Calculated properties

orthorhombic Cs₂Ru₄As₃P (Amm2) was studied in rev-vdW-DF2, where its density of states within about 0.2 eV of the Fermi level equals 0.564 states/eV per atom.